Calculated properties

According to r2SCAN, a Se_Ge center in diamond-cubic Ge (space group Fd-3m) (q = +1, 1 unpaired spin) (remark: sensitive to a small gap between the defect's levels) has an on-site force constant of Se along the softest direction of 5.1 eV/Å², an intermediate principal on-site spring constant k_mid of selenium of 5.1 eV/Å² and a maximum principal value of the onsite force-constant tensor Φ_ii of the selenium atom of 6.2 eV/Å².

According to HSE06, a Se_N center in wurtzite GaN (space group P63mc) (charge state +1) has an on-site force constant of Se along the softest direction of 17.7 eV/Å², an intermediate principal on-site spring constant k_mid of selenium of 17.7 eV/Å² and a maximum principal value of the onsite force-constant tensor Φ_ii of the selenium atom of 18.0 eV/Å².